First-principles data

decomposition of adsorbed CH3NH to adsorbed CH2NH and adsorbed H on silicon-terminated HfSi(210) (indexed with b < c < a) by harmonic transition-state theory on rev-vdW-DF2 (remark: this method missed its lab check on barriers) → log10(k1/s⁻¹), forward step, T = 200 °C 5.2, log10(k1/s⁻¹), forward step, T = 300 °C 6.6, log10(k1/s⁻¹), forward step, T = 400 °C 7.5, log10 of the reverse rate coefficient in s⁻¹ per surface site at 300 °C, for unit coverages of the reacting species 7.3
monoclinic hafnium(IV) oxide in P21/c, no. 14, sulfur-vacancy pair (S_O–V_O), on O bonded to 3 Hf at 2.08 Å on average and O bonded to 3 Hf at 2.08 Å on average, magnetization 0 μB per cell at charge +2 and 1 μB per cell at charge +1, not the lowest-energy form at charge +1 by r2SCAN (remark: it has rearranged away from the named sites; the host also self-traps holes; such values missed their lab check) → free-to-bound emission linewidth at 0 K (hole capture in charge state +1) 0.48 eV
zincblende carborundum, substitutional gold impurity at the silicon site (Au_Si), 3C polytype, charge -2, spin 1/2, about Cs symmetry, nucleus: Si with 4 C at 1.82 to 1.90 Å, 1.82 Å from the atom with the most spin by HSE06 (remark: the isotropic part lacks core polarization) → eigenvalue of A(²⁹Si) closest to zero 15.5 MHz, ²⁹Si A-tensor principal component of second-largest magnitude 15.7 MHz, ²⁹Si HF tensor principal value Aii (largest in magnitude) 16.2 MHz
wurtzite GaN in P63mc, B on Ga's site next to a vacancy of Ga, charge -1, C1 symmetry, local vibrational mode: the highest of 6 found about its light atoms by PBEsol at r²SCAN's lattice → harmonic vibrational wavenumber 824 cm-1
the reaction SiHCl3* → SiCl3* + H* on Si-terminated Mo3Si(110) precovered with 3.7 N(CH3)2 per nm², 1.35 nm² cell by harmonic transition-state theory on rev-vdW-DF2 (remark: this method missed its lab check on clean surfaces' barriers; the layer rearranges into a higher form than its reference, and a lower one may exist; the search may have missed a lower arrangement of the layer; any barrier to entering the layer is left out; may be too fast, as any rise to the separated fragments isn't counted) → log10(reaction probability per collision from the gas) at 300 °C, site blocking by the layer ignored -6.6
a-In–Ga–Zn–O with cation ratio In:Ga:Zn = 4:2:3, Zn atom (bonded to 4 O; 3.42 Å from the defect) at an O vacancy with one H 2.2 Å away (charge -1; as H on metal; the missing O was bonded to 2 In and 2 Ga; the metals nearest to the vacant site are In at 1.5 Å, Zn at 1.7 Å, In at 2.3 Å, Ga at 2.8 Å and Ga at 3.7 Å) by HSE06 on r²SCAN geometries (remark: such values missed their lab check; a learned potential made the glass; metals trap two of the electrons, and in HSE06 such forms are almost never as stable as charge +1) → ⁶⁷Zn quadrupole coupling constant (C_Q) -26.2 MHz
amorphous In-Ga-Zn oxide (In:Ga:Zn = 4:1:1), O atom (bonded to 2 In and 1 Zn; 3.91 Å from the defect) at interstitial H (charge +1; as a hydroxyl; nearest metals In at 2.5 Å, Zn at 2.5 Å, In at 2.6 Å, In at 2.8 Å and In at 3.0 Å) by LAK on r²SCAN geometries (remark: such values missed their lab check; a learned potential made the glass) → ¹⁷O quadrupole coupling constant (C_Q) 3.95 MHz
bilayer of GaSe-type Ga2SSe (S-Ga-Ga-Se from the bottom) with its upper layer shifted 1/6 of the cell's long diagonal from AbbA AccA stacking, sites lettered from the bottom, anions in capitals, AbbA BaaB is at 1/3 by r²SCAN+rVV10 (remark: not checked against measurements) → energy referenced to the AbbA BaaB stacking configuration 39.96 meV per unit cell, interlayer spacing d (between the facing atomic planes) 3.616 angstrom, dipole potential step (upper vacuum relative to lower vacuum) 441.4 mV
Pt in Fm-3m, step along [011] on the (100) surface, unreconstructed, one layer high, from the vicinal (3 -1 1) surface with terraces 4.2 Å wide by LDA on rescaled PBEsol geometries (remark: rough, as it depends on the slab's thickness; such dipoles came out smaller than the few measured ones) → step-induced dipole moment μ per edge repeat (μ > 0 lowers the work function) 0.041 D
dissociation of [Sn(NH3)(H2O)4]²⁺ into [Sn(NH3)(OH)(H2O)2]⁺, H2O and H⁺ in water by r²SCAN-D4/SMD//B3LYP-D4 with no outer waters and a literature proton hydration energy (remark: the same calculation in ωB97M-V/SMD missed its lab check; the method's mean absolute error on like measurements is 4.0 log units) → pKa value at 25 °C -1.4
AlMe2(OiPr) adsorbed on bare Pd(111), coverage 0.95 per nm², intact by r²SCAN+rVV10 (remark: partly dissociated, with a bond stretched by over 18%) → minimum Al-Pd distance between adsorbate Al and surface Pd 2.42 angstrom, minimum O-Pd distance between adsorbate O and surface Pd 2.22 angstrom, minimum C-Pd distance between adsorbate C and surface Pd 2.11 angstrom, largest change in Al-C bond length on adsorption 0.411 angstrom, largest change in Al-O bond length on adsorption 0.063 angstrom, largest change in C-H bond length on adsorption 0.014 angstrom
InAs in F-43m, under a constant hydrostatic pressure of 8 GPa, in tension along [111], other stresses relaxed, stress and strain counted from the hydrostatic state by r2SCAN → volumetric strain at a tensile strain of 1% 0.4 %, volumetric strain at a tensile strain of 2.5% 0.9 %, volumetric strain at a tensile strain of 5% 1.9 %, volumetric strain at a tensile strain of 7.5% 2.9 %, volumetric strain at a tensile strain of 10% 4.0 %, volumetric strain at a tensile strain of 12.5% 5.2 %
antipolar ZrO2 (orthorhombic, Pbca, No. 61) with site occupancies of 6.25% Ta (cation) and 3.12% N (anion), stress-free, Zr30Ta2O62N2 SQS supercell, one configuration by HSE06 on r²SCAN+rVV10 geometries (remark: not checked against measurements) → ΔE relative to the polar Pca2_1 phase -5.4 meV per formula unit
cubic indium monophosphide in F-43m, no. 216, beryllium-tin pair (Be_In–Sn_In), q = 0 by r2SCAN (remark: such values missed their lab check, which had only other elements; one k-point can split like atoms by about 0.3 eV) → ΔEB(In 3d) relative to the perfect crystal (initial state, mean of 2 atoms 5.4 Å from the defect centre) -0.07 eV, In 3d binding energy shift relative to defect-free bulk in the initial-state approximation (single atom 6.1 Å from the defect centre) -0.05 eV, In 3d binding energy shift relative to defect-free bulk in the initial-state approximation (single atom 6.3 Å from the defect centre) 0.17 eV
reaction Cu(P(CH3)3)(acac)* → Cu(CH3C(O)CHC(CH2)O)(P(CH3)3)* + H* on Al-terminated θ-CuAl2(001) precovered with 5.5 C2H5 per nm², 1.83 nm² cell, acac: acetylacetonate by rev-vdW-DF2 (remark: this method missed its lab check on clean surfaces' barriers; the surface itself rearranges; the layer rearranges into a higher form than its reference, and a lower one may exist) → apparent activation barrier, referenced to the gas-phase reactant 0.77 eV
Ga-Zn-O in the amorphous phase (Ga:Zn at. ratio 1:1), Ga atom (bonded to 4 O; 2.91 Å from the defect) at an O vacancy holding two H (charge 0; as two H on metals; the missing O was bonded to 2 Ga and 1 Zn; nearest metals Ga at 1.8 Å, Ga at 1.9 Å, Zn at 2.4 Å, Zn at 2.6 Å and Ga at 3.4 Å) by r2SCAN (remark: not checked against measurements; a learned potential made the glass; includes a lasting rearrangement of the glass; with the core hole its sign may differ) → initial-state ΔBE(Ga 1s) vs. the Ga mean in the defect-free film -0.26 eV, Ga 1s binding energy shift without final-state effects, relative to the same atom in the absence of the defect 0.01 eV
reaction Zr(MeCp)* + H* → Zr* + MeCpH* on Al-terminated D023-ZrAl3(110), MeCpH: 1-methylcyclopentadiene by harmonic transition-state theory on rev-vdW-DF2 (remark: this method missed its lab check on barriers; the path's real top is probably higher; a lower minimum lies just before the saddle; only an estimate, as no saddle converged) → base-10 logarithm of the per-site forward rate constant in s⁻¹ at 200 °C and unit coverages -19.4, base-10 logarithm of the per-site forward rate constant in s⁻¹ at 300 °C and unit coverages -13.8, base-10 logarithm of the per-site forward rate constant in s⁻¹ at 400 °C and unit coverages -9.8
gaseous Si(SiMe3)F3, name: trifluoro(trimethylsilyl)silane by binary-encounter-Bethe (BEB) theory on G0W0 levels//ωB97X-D3(BJ) (remark: not checked against measurements) → Maxwellian electron-impact ionization rate coefficient at Te = 2 eV 2e-16 m³/s, Maxwellian electron-impact ionization rate coefficient at Te = 3 eV 2.1e-15 m³/s, Maxwellian electron-impact ionization rate coefficient at Te = 5 eV 1.7e-14 m³/s, Maxwellian electron-impact ionization rate coefficient at Te = 10 eV 1.1e-13 m³/s
gaseous Ti(SiMe3)Cl3, name: trichloro(trimethylsilyl)titanium by binary-encounter-Bethe (BEB) theory on G0W0 levels//ωB97X-D3(BJ) (remark: not checked against measurements) → Maxwellian electron-impact ionization rate coefficient at Te = 2 eV 5.8e-16 m³/s, Maxwellian electron-impact ionization rate coefficient at Te = 3 eV 5.2e-15 m³/s, Maxwellian electron-impact ionization rate coefficient at Te = 5 eV 3.6e-14 m³/s, Maxwellian electron-impact ionization rate coefficient at Te = 10 eV 1.9e-13 m³/s
H_O in a-InHfO (In:Hf = 5:1), 10 electron-trapping sites sampled, Fermi level at the CBM by HSE06 (remark: a learned potential made the glass; not checked against measurements) → share of sites most stable in charge state +1 100 %
an adlayer of CHC on Ir(100), 1.19 nm² cell by optB88-vdW//rev-vdW-DF2 → average formation energy per adsorbed species at 0.8 per square nanometre, relative to CH4 and H2 in the gas phase 1.74 eV, average formation energy per adsorbed species at 3.4 per square nanometre, relative to CH4 and H2 in the gas phase 1.76 eV, average formation energy per adsorbed species at 5.0 per square nanometre, relative to CH4 and H2 in the gas phase 1.89 eV, average formation energy per adsorbed species at 6.7 per square nanometre, relative to CH4 and H2 in the gas phase 2.08 eV, average formation energy per adsorbed species at 7.6 per square nanometre, relative to CH4 and H2 in the gas phase 2.36 eV, average formation energy per adsorbed species at 8.4 per square nanometre, relative to CH4 and H2 in the gas phase 2.64 eV
a free-standing (111) film of 5 cation layers cut from polar orthorhombic (Pca21) ZrO2, polar axis c, with 4 H2O taken up on each face per 46 Å² cell by one-shot HSE06 on r²SCAN+rVV10 orbitals and geometries (remark: not checked against measurements; some molecules are loosely bound and turn easily; sensitive to the arrangement of H) → ionization potential change ΔI compared with the bare slab (bulk valence band top to vacuum level, both faces averaged) -1.64 eV
rhodium aluminide in Pm-3m, no. 221, vacancy-mediated migration of sodium, on the Al sublattice, in a pair with one Al vacancy by RPBE on r²SCAN geometries (remark: not checked against measurements) → Eb(solute–vacancy), with Eb > 0 for attraction -0.17 eV
MoOCl4 adsorbed on Mo(110) already carrying 10.7 Si adatoms per square nanometre, slab cell with a surface area of 1.12 nm² by RPBE//rev-vdW-DF2 (remark: the same calculation in rev-vdW-DF2 missed its lab check on clean surfaces; the surface itself rearranges; an adsorbed state may be short-lived; it may split as it lands; a ligand has nearly left the adsorbed molecule; the clean surface was searched harder than the layer) → adsorption energy relative to that on the clean surface (positive = destabilized) 2.57 eV
C solute at the bcc W Σ13 (510)[001] STGB, interstitially segregated, 3.91 solute atoms per square nanometre by LAK + Landauer transport (remark: the same calculation in r2SCAN missed its lab check on pure metals' clean boundaries; may not be converged) → excess specific resistance relative to the clean boundary 0.781 fΩ m², RA product 1.64 fΩ m², mean electron reflectivity 55.9 %, ballistic Landauer conductance per unit area 0.3416 ×10¹⁵ S/m²
gas-phase oxidative-addition pathway from CuCl + HBr to CuHBrCl by transition-state theory with Eckart tunneling on r²SCAN-D4//ωB97X-D3(BJ) (remark: the same calculation in ωB97M-V missed its lab check on rates; needs a change of spin, so may be far slower; may be far slower at low pressure; a path in another spin may be far faster) → log₁₀ k∞ at 100 °C (triplet PES, k∞ in cm³ molec⁻¹ s⁻¹) -34.4, log₁₀ k∞ at 200 °C (triplet PES, k∞ in cm³ molec⁻¹ s⁻¹) -29.4, log₁₀ k∞ at 300 °C (triplet PES, k∞ in cm³ molec⁻¹ s⁻¹) -26.2, log₁₀ k∞ at 400 °C (triplet PES, k∞ in cm³ molec⁻¹ s⁻¹) -23.9
non-crystalline In2O3, In atom (bonded to 5 O; 3.98 Å from the defect) at an O vacancy with one H 2.8 Å away (charge -1; as H on metal; the missing O was bonded to 4 In; the metals nearest to the vacant site are In at 1.8 Å, In at 2.1 Å, In at 2.1 Å, In at 2.6 Å and In at 3.7 Å) by r2SCAN (remark: such values missed their lab check, which had only other elements; a learned potential made the glass; it may ionize in a larger cell; metals trap two of the electrons, and in HSE06 such forms are almost never as stable as charge +1) → quadrupole coupling constant C_Q of ¹¹⁵In 128 MHz, asymmetry parameter of the nuclear quadrupole interaction 0.86
ordered In0.5Al0.5P in P-4m2, no. 115, chromium in an interstitial position (Cr_i), μi = μi(pure element) for every species by HSE06 (remark: a lower state may be missing; a hybrid suits this metal reservoir poorly; not checked against measurements) → formation energy (EF = Eg/2) 1.12 eV, ground-state defect charge for EF − EV = Eg/2 1 e, formation energy (charge +2, Fermi level at VBM) -0.20 eV, formation energy (charge +1, Fermi level at VBM) -0.01 eV, formation energy (charge 0, Fermi level at VBM) 2.23 eV
polar orthorhombic HfO2 (Pca2₁) with N on 3.12% of anion sites, charge-compensated by vacancies on 1.56% of O sites, (111) orientation, 0% equibiaxial strain, Hf32O61N2 simulation cell, homogeneous switching through the tetragonal (T) phase by r²SCAN+rVV10 → average anion displacement during polarization switching, measured against the cations 0.539 angstrom, average effective charge carried by an anion during switching -1.96 e
single Co adatom on the Al(111) surface whose outermost layer is one-quarter Ir by transition-state theory on r²SCAN+rVV10 (remark: not checked against measurements; the search for paths was incomplete; a lower site may have been missed; the adatom is metastable, as it's lower once it enters or rearranges the surface; a saddle lies slightly off the traced path; the added element's arrangement is assumed; the prefactor is assumed, and may be tenfold off; only a scale, as the barrier is under 3 kT) → kex per path, adatom ↔ surface atom (T = 25 °C) 1e+12 s⁻¹, kex per path, adatom ↔ surface atom (T = 100 °C) 1.8e+12 s⁻¹, kex per path, adatom ↔ surface atom (T = 250 °C) 3.8e+12 s⁻¹, kex per path, adatom ↔ surface atom (T = 400 °C) 6.2e+12 s⁻¹
α-cristobalite SiO2(101) surface with 4.9 single silanol groups per nm², band of the Hf-O stretch of O bonded to Hf and Sn (one mode per cell) at the reacting site after the step Sn-O-H* + HfCl4 → Sn-O-HfCl3* + HCl (earlier: SnCl4 binds at O-H and loses Cl as HCl, then H2O replaces the grafted group's Cl with OH, releasing HCl (three times)), 1.6 nm² per periodic cell by PBEsol (remark: not checked against measurements; the product may have lower forms; less sure, as it couples to atoms that were held; rough, from few k-points) → in-plane IR intensity per cell (x + y) 40 km/mol
MoS2 monolayer missing one top S in every 16, etch step O2(g) → O (on 1 Mo and 1 S) + O (on 3 Mo) (O2 breaking its O-O bond), A_cell = 1.40 nm² by rev-vdW-DF2//r²SCAN+rVV10 (remark: not checked against measurements) → energy of adsorption before reaction (negative = favourable) -2.30 eV, E(product) − E(separated reactants) -3.90 eV